DFT results

1. 4H-SiC: SCAN electron band mass 0.35 m_0 [measured: electron mass = 0.36 m_e (4H, 300 K)]
2. Sc₂BN₃ (space group P3̄m1, No. 164): r2SCAN electron band mass 0.35 m_0
3. Mo₄Se₇S (space group Cm, No. 8): GFN1-xTB (tight binding) (remark: doubtful: it relaxed to a cell whose proportions differ from the given one's by over 8%) electron band mass 1.03 m_0
4. GaBO₂Se (space group Ima2, No. 46): PBE+D3(BJ) electron band mass 0.36 m_0